Simulation summary

Compound  System  Theory  Remark  Final-state relaxation term in BE(O 1s) − BE(substrate O 1s) [eV]
hydroxyl-covered wurtzite-type ZnO(0001) bearing 5.6 bridge-bonded OH groups per square nanometer  surface O atom (bonded to H and Zn, and to Mo of the adsorbate; 0.7 Å above the adsorbate-free surface's top heavy atom) beside the adsorbed product of the step O-H* + MoO2Cl2 → O-MoO2Cl* + HCl, coverage 0.92 × 10¹⁴ cm⁻²  r2SCAN ΔSCF on r2SCAN+rVV10 geometries  its lab check passed, but had no case like this; the slab has an unscreened polarization field; the product may have lower forms  1.07